Simulation summary

Within r2SCAN, Mg₂YAsO₆ (space group R3, no. 146) (R3 site ordering, fraction of unlike pairs = 100%) is found to have a volume per atom of 10.9 Å³/atom.